Task: estimate the r2SCAN+rVV10 with HSE06 band edges result for a Se interstitial (Se_i) in orthorhombic stannous selenide (Pnma) (in the growth limit that most favours this defect) (remark: further charges may be stable).
Answer: defect formation energy at mid-gap 1.84 eV

Q: What does r2SCAN+rVV10 with HSE06 band edges give for the H interstitial (H_i) in orthorhombic Ca5Sn2As6 (Pbam) (in the growth limit that most favours this defect)?
A: The defect formation energy at mid-gap is 1.15 eV.